DFT results

Q: What does r2SCAN meta-GGA give for a Zn atom (bonded to 4 O; to 5 O without the defect; 3.89 Å from the defect) at an O vacancy holding one H (charge +1; as H on metal; the missing O was bonded to 3 In; nearest metals In at 1.8 Å, In at 2.1 Å, In at 3.5 Å, In at 3.6 Å and In at 3.6 Å) in amorphous In-Zn oxide (In:Zn = 2:1) (remark: not checked against measurements; a learned potential made the glass; includes a lasting rearrangement of the glass; without the cell's charged background, about 0.2 eV higher per unit of positive charge; with the core hole its sign may differ)?
A: The initial-state ΔBE(Zn 1s) vs. the Zn mean in the defect-free film is -0.31 eV and the ΔE_B(Zn 1s, initial state) with respect to the same site in the defect-free cell is 0.18 eV.

Q: What does transition-state theory on r2SCAN-D4//PBE0-D3(BJ) give for the gas-phase reaction Lu(NEt2)3 → LuH(NEt2)2 + EtN=CHMe (remark: not checked against measurements; the saddle lies below the separated products)?
A: The log10 of the high-pressure-limit rate constant in s⁻¹ at 200 °C is 0.4, the log10 of the high-pressure-limit rate constant in s⁻¹ at 300 °C is 3.9 and the log10 of the high-pressure-limit rate constant in s⁻¹ at 400 °C is 6.5.

Q: What does scalar-relativistic CCSD(T) give for an isolated neutral He–S atom pair (lowest-energy electronic solution found, classical scattering integral over the repulsive part of the pair potential, energy as E_CM) (remark: not checked against measurements)?
A: The diffusion cross section at 100 eV is 1.08 Å², the diffusion cross section at 300 eV is 0.519 Å², the diffusion cross section at 1000 eV is 0.166 Å² and the diffusion cross section at 3000 eV is 0.0478 Å².

Q: What does HSE06-D3(BJ)//r2SCAN+rVV10 give for H2 adsorbed on OH-terminated amorphous HfO₂ (6.7 groups/nm²) bearing Ru(dmbd)(CO)₂* formed from Ru(dmbd)(CO)₃ by CO elimination (surface cell area 1.19 nm²) (remark: not checked against measurements; one patch of a glass that a learned potential made; the precursor's own reaction is doubtful)?
A: The non-dissociative adsorption energy (negative if bound) is -0.09 eV.

Q: What does r2SCAN meta-GGA give for interstitial O at the Σ75 (3 -4 0)/(2 -11 10) 52.2° asymmetric grain boundary in CsCl-type NiAl (site 17 of 141, sorted from most to least stable with an ML potential, 0.81 solute atoms nm⁻²) (remark: not checked against measurements; may depend on the cell's size)?
A: The segregation energy (segregated site minus most favorable site in bulk NiAl) is -1.40 eV.

Q: What does r2SCAN+rVV10 give for the band of the scissor of NH2 bonded to Si (5 modes per cell) on amorphous Si3N4 with 4.3 NH2 and 4.3 NH per nm² (1.2 nm² cell) (remark: such values missed their lab check in r2SCAN+rVV10; one small patch, and a learned potential made the glass)?
A: The harmonic vibrational frequency of the band's lowest mode is 1531 cm-1, the position of the band's highest-lying mode in the harmonic approximation is 1593 cm-1, the harmonic wavenumber for polarization perpendicular to the surface is 1569 cm-1 and the infrared absorption wavenumber (harmonic approx., in-plane field) is 1540 cm-1.

Task: estimate the r2SCAN+rVV10 result for the ligand transfer F* + Si(CH3)4 → CH3* + SiF(CH3)3, which hands CH3 to a top In atom (originally bonded to 6 F) on InF3(01-12) (1.17 nm² cell) (remark: this method missed its lab check on barriers; a lower path may exist).
Answer: ΔE‡ relative to the adsorbed state 0.87 eV, ΔE_TS (relative to the separated reactants) 0.43 eV, reverse barrier height referenced to the adsorbed products 1.49 eV and effective activation energy E_a,eff (largest uphill climb from any state to a later one, desorption included) 1.05 eV

Task: estimate the DFT-LDA result for h-BN-like GaN with 16.7% Dy substitution on the cation sublattice, layers constrained to be planar (cell and ions relaxed to zero stress, single Ga₄₀Dy₈N₄₈ SQS cell) (remark: the same calculation in HSE06 missed its lab check; 4f levels left out).
Answer: computed E_gap (counting any defect levels) 1.3 eV

Q: What does r2SCAN + T-matrix and Boltzmann transport give for Niᵢ in c-BP (neutral defects, 1 × 10²⁰ cm⁻³, 300 K, RTA) (remark: this method missed its lab check)?
A: The phonon frequency at 50% cumulative lattice thermal conductivity is 6.4 THz and the phonon MFP Λ at κ_cum/κ_L = 50% is 160 nm.

Q: What does r2SCAN+rVV10 give for Hf₀.₅Zr₀.₅O₂ with the monoclinic P21/c structure and 6.25% cationic substitution by Ce (in-plane lattice fixed to the polar phase's (111) plane at 0% biaxial strain, most stable orientation of this phase, one Hf₁₅Zr₁₅Ce₂O₆₄ special quasirandom structure) (remark: the monoclinic phase is strongly distorted)?
A: The Q_Bader(Ce), mean is 2.42 e, the Q_Bader(Hf), mean is 2.73 e, the Q_Bader(Zr), mean is 2.69 e and the Q_Bader(O), mean is -1.35 e.

Task: estimate the r2SCAN+rVV10 result for the reaction PH3(g) → PH2* + H* (dissociative adsorption) at the two atoms of one dimer (bare Ge and bare Ge) on otherwise H-covered Si(001)-2×1 (2.36 nm² cell).
Answer: d(P–Ge) at the TS (bond formed) 2.35 Å, d(H–Ge) at the TS (bond formed) 2.04 Å, d(P–H) at the TS (bond cleaved) 1.60 Å and lower bound on the TS imaginary frequency 855 cm-1

Task: estimate the r2SCAN meta-GGA result for a free-standing 1.81 nm thick (110) film of MoSi₂ (molybdenum silicide) [I4/mmm, #139] (slab of 8 atomic layers, ordered N adlayer (5.6 atoms/nm²) on the top surface, 300 K, transport along [1-1-1]) (remark: not checked against measurements).
Answer: ballistic Landauer conductance per unit width at μ − E_F = -0.2 eV 3.83 G₀/nm, ballistic Landauer conductance per unit width at μ − E_F = -0.1 eV 3.96 G₀/nm, ballistic Landauer conductance per unit width at μ − E_F = +0.1 eV 5.26 G₀/nm and ballistic Landauer conductance per unit width at μ − E_F = +0.2 eV 5.20 G₀/nm